Computed values

With rev-vdW-DF2//PBE0-D3(BJ), we obtain for the gas-phase reaction HiPr-amd → CH3CH(CH3)NHC(CH3)NH + CH3CHCH2 (HiPr-amd: N,N'-diisopropylacetamidine) (remark: the same calculation in ωB97M-V missed its lab check on main-group barriers) a transition-state enthalpy relative to reactants at 298 K, one step of 234.2 kJ/mol.
With ωB97M-V//PBE0-D3(BJ), we obtain for the gas-phase reaction Co(MeCp)2 + NH3 → Co(MeCp)(NH2) + MeCpH (remark: not checked against measurements; a ground state's spin is unsure; the products need a change of spin; the barrier from the reactants' complex may be much higher) a one-step activation enthalpy at 298 K relative to the separated reactants of 135.9 kJ/mol, an activation Gibbs energy ΔG‡ at 298 K and 1 bar for a single step, with separated reactants as the zero of energy of 180 kJ/mol, an activation Gibbs energy ΔG‡ at 500 K and 1 bar for a single step, with separated reactants as the zero of energy of 212 kJ/mol and an activation Gibbs energy ΔG‡ at 700 K and 1 bar for a single step, with separated reactants as the zero of energy of 244 kJ/mol.
Calculations on the gas-phase reaction Mo(cyclo[CH2CHCHCHCHCHCH])(CO)2 + HOSiH2OSiH2OH → MoH(cyclo[CH2CHCHCHCHCHCH])(OSiH2OSiH2OH)(CO)2 (second reactant: a molecular model of a pair of neighbouring silanols; surface modeled: silica) with ωB97M-V//ωB97X-D3(BJ) (remark: not checked against measurements; a proton relay through the neighboring OH wasn't searched, and can be far lower) yield an enthalpic barrier at 298 K from infinitely separated reactants along the singlet reaction path of -11.2 kJ/mol.
With r2SCAN-D4//PBE0-D3(BJ), we obtain for the gas-phase reaction In(OEt)3 → In(OH)(OEt)2 + C2H4 (remark: not checked against measurements) a H_TS − H_reactants at 298 K, single step of 227.0 kJ/mol.
Calculations on the gas-phase reaction AsH2(OMe) → AsH3 + HCHO with CCSD(T)//PBE0-D3(BJ) (remark: not checked against measurements) yield a H_TS − H_reactants at 298 K, single step of 297.7 kJ/mol.
With ωB97M-V//ωB97X-D3(BJ), we obtain for the gas-phase oxidative addition Co(CH2CHCH2)(CO)2 + Si2H6 → Co(CH2CHCH2)(SiH3)2(CO)2 (remark: this method missed its lab check on activation energies) an enthalpic barrier at 298 K from infinitely separated reactants along the singlet reaction path of 28.1 kJ/mol.
Calculations on the gas-phase ligand-exchange reaction GeCl₄ + SiH₃N(CH₃)₂ → GeCl₃N(CH₃)₂ + SiH₃Cl with r2SCAN-D4//ωB97X-D3(BJ) (remark: not checked against measurements; part of the path wasn't followed, so the barrier may be higher) yield an enthalpic barrier at 298 K from infinitely separated reactants along the singlet reaction path of 51.6 kJ/mol.
With r2SCAN-D4//ωB97X-D3(BJ), we obtain for the gas-phase reaction Si(CH3)3(OCH3) + cyclo[CH2SiH2CH2SiH2] → Si(CH3)3(CH2SiH2CH2SiH2OCH3) (second reactant: a molecular model of a carbosilane ring of two Si; surface modeled: a low-k organosilicate) (remark: not checked against measurements) an enthalpic barrier at 298 K from infinitely separated reactants along the singlet reaction path of 160.0 kJ/mol.
With r2SCAN-D4//PBE0-D3(BJ), we obtain for the gas-phase reaction AlH(CH3)Cl → AlCl + CH4 (remark: the same calculation in ωB97M-V missed its lab check on main-group barriers; the program warned about an electronic state) a transition-state enthalpy relative to reactants at 298 K, one step of 313.6 kJ/mol.
Calculations on gas-phase silyl group transfer between MoOCl₃ and SiH₄ producing MoO(SiH₃)Cl₂ and HCl with ωB97M-V//ωB97X-D3(BJ) (remark: not checked against measurements) yield an activation enthalpy at 298 K relative to the separated reactants on the doublet surface of 107.2 kJ/mol.
With ωB97M(2)//PBE0-D3(BJ), we obtain for the gas-phase reaction Pd(dmap)2 + H2O → Pd(OH)(dmap) + Hdmap (dmap: 1-dimethylamino-2-propoxo) (remark: not checked against measurements; the saddle lies below the separated products; the barrier from the reactants' complex may be much higher) a one-step activation enthalpy at 298 K relative to the separated reactants of 60.4 kJ/mol.
Calculations on RuO₄ + HCHO → RuO₂(HCOO)(OH) (addition, gas phase) with ωB97M-V//ωB97X-D3(BJ) (remark: not checked against measurements; spin-contaminated; part of the path wasn't followed, so the barrier may be higher) yield an enthalpic barrier at 298 K from infinitely separated reactants along the singlet reaction path of 50.3 kJ/mol.
Calculations on the gas-phase reaction C6H5NH2 + SiH(OSiH3)3 → H2 + Si(OSiH3)3(NHC6H5) (second reactant: a molecular model of a hydride; surface modeled: silica) with PBE0-D3(BJ)//ωB97X-D3(BJ) (remark: not checked against measurements) yield an enthalpic barrier at 298 K from infinitely separated reactants along the singlet reaction path of 128.5 kJ/mol.
With CCSD(T)//PBE0-D3(BJ), we obtain for the gas-phase reaction Rh(EtCp)(CO)2 + H2 → RhH(CO)2 + EtCpH (remark: not checked against measurements; the saddle lies below the separated products; oxidative addition wasn't searched) a one-step activation enthalpy at 298 K relative to the separated reactants of 163.1 kJ/mol.
Calculations on the gas-phase reaction SiI3N(CH3)2 → SiIN(CH3)2 + I2 with PBE0-D3(BJ) (remark: the same calculation in ωB97M-V missed its lab check on main-group barriers; the saddle lies below the separated products) yield a transition-state enthalpy relative to reactants at 298 K, one step of 256.1 kJ/mol and an activation entropy of an individual reaction step at 298 K and 1 bar of 8 J/(mol K).
With PBE0-D3(BJ), we obtain for the gas-phase reaction AsH2Me → AsH + CH4 (remark: not checked against measurements; the products need a change of spin) a H_TS − H_reactants at 298 K, single step of 201.9 kJ/mol and a one-step entropy change on activation at 298 K and 1 bar of 6 J/(mol K).
With ωB97M-V//ωB97X-D3(BJ), we obtain for the gas-phase ligand-exchange reaction SiH₂Cl₂ + AlH₃ → SiH₃Cl + AlH₂Cl (remark: not checked against measurements) an enthalpic barrier at 298 K from infinitely separated reactants along the singlet reaction path of 0.8 kJ/mol.
With PBE0-D3(BJ)//ωB97X-D3(BJ), we obtain for the gas-phase conversion of MoOCl₄ to MoO(CH₃O)Cl₃ via protonolysis by CH₃OH with release of HCl (remark: the same calculation in ωB97M-V missed its lab check on activation energies) an enthalpic barrier at 298 K from infinitely separated reactants along the singlet reaction path of -0.3 kJ/mol.
Calculations on the gas-phase reaction Sc(acac)3 → Sc(CH3C(O)CHC(CH2)O)(acac) + Hacac (Hacac: acetylacetone (enol), acac: acetylacetonate) with r2SCAN-D4//ωB97M-V (remark: the same calculation in ωB97M-V missed its lab check on main-group barriers; the saddle lies below the separated products) yield a transition-state enthalpy relative to reactants at 298 K, one step of 167.2 kJ/mol.
With ωB97M(2)//PBE0-D3(BJ), we obtain for the gas-phase reaction WOBr4 + SiH4 → W(O)HBr3 + SiH3Br (remark: not checked against measurements) a one-step activation enthalpy at 298 K relative to the separated reactants of 70.7 kJ/mol.
With r2SCAN-D4//PBE0-D3(BJ), we obtain for the gas-phase reaction Ti(OiPr)4 → Ti(OH)(OiPr)3 + propene (remark: not checked against measurements) a H_TS − H_reactants at 298 K, single step of 228.0 kJ/mol.
With ωB97M-V//PBE0-D3(BJ), we obtain for the gas-phase reaction W(NtBu)2(NMe2)2 + NH3 → W(NtBu)2(NH2)(NMe2) + HNMe2 (remark: not checked against measurements; the barrier from the reactants' complex may be much higher) a one-step activation enthalpy at 298 K relative to the separated reactants of 51.8 kJ/mol, an activation Gibbs energy ΔG‡ at 298 K and 1 bar for a single step, with separated reactants as the zero of energy of 102 kJ/mol, an activation Gibbs energy ΔG‡ at 500 K and 1 bar for a single step, with separated reactants as the zero of energy of 136 kJ/mol and an activation Gibbs energy ΔG‡ at 700 K and 1 bar for a single step, with separated reactants as the zero of energy of 169 kJ/mol.
Calculations on the gas-phase reaction between Ti(CH₃)Cl₃ and atomic H yielding Ti(CH₃)Cl₂ and HCl by abstraction with ωB97M-V//ωB97X-D3(BJ) (remark: this method missed its lab check on activation energies; a far lower saddle may exist) yield an activation enthalpy at 298 K relative to the separated reactants on the doublet surface of 12.3 kJ/mol.
With PBE0-D3(BJ)//ωB97X-D3(BJ), we obtain for the gas-phase oxidative addition Pt(CH3)2(cod) + SiH4 → PtH(SiH3)(CH3)2(cod) (cod: 1,5-cyclooctadiene) (remark: the same calculation in ωB97M-V missed its lab check on activation energies) an enthalpic barrier at 298 K from infinitely separated reactants along the singlet reaction path of 51.4 kJ/mol.